With RPBE//rev-vdW-DF2, we obtain for Si2H6* → 2 SiH3* on Si-terminated tetragonal WSi2(112) with 16.9 F/nm² preadsorbed (periodic surface cell of 1.24 square nanometres) (remark: not checked against measurements; the surface itself rearranges; the layer rearranges into a lower form than its reference; the layer rearranges into a higher form than its reference, and a lower one may exist; the layer has a lower arrangement that the search missed; may include a further rebuilding of the surface) a reaction energy (each species adsorbed separately) of 1.87 eV.
Calculations on the reaction O-H* + (O)2GaEt* → (O)3Ga* + C2H6 (later ligand exchange; following O-H* + GaEt3 → O-GaEt2* + C2H6 and then O-H* + O-GaEt2* → (O)2GaEt* + C2H6; the grafted Ga is bonded to two O and one OH of the surface) on α-Al2O3(0001) bearing 15.3 bridging OH per nm² (hydroxylated) (computational cell spanning 1.37 nm^2) with r²SCAN+rVV10 (remark: not checked against measurements) yield a reaction energy (to the separated products) of 0.53 eV, a reaction energy (to the adsorbed products, before desorption) of 0.33 eV and a desorption energy of the gaseous product of 0.20 eV.